DFT results

1. hydroxylated rutile SnO2(110), with 4.7 terminal OH and 4.7 bridging OH per nm², W atom (in F5W; bonded to 5 F, and to O of the surface) of the adsorbed product of the step O-H* + WF6 → O-WF5* + HF, coverage 0.78 per nm²: r2SCAN ΔSCF on r2SCAN+rVV10 geometries (remark: not checked against measurements; the product may have lower forms; less sure, as electrons probably drifted into a level that the hole pulls down; less sure for a transition metal in a compound) core-level W 4f7/2 binding-energy shift (relative to W bonded to 6 F in gaseous WF6) -3.28 eV, final-state (screening) part of the W 4f7/2 shift (relative to W bonded to 6 F in gaseous WF6) -1.63 eV
2. bare Mo(110) slab, W atom (bonded to 5 Cl, and to 2 Mo of the surface) of intact adsorbed WCl5, surface coverage 0.89 nm⁻²: RPBE ΔSCF on r2SCAN+rVV10 geometries (remark: not checked against measurements; at best metastable, as a reacted form is lower; less sure for a transition metal in a compound) core-level W 4f7/2 binding-energy shift (relative to W bonded to 6 F in gaseous WF6, after adding the adsorbate-free surface's work function) -9.08 eV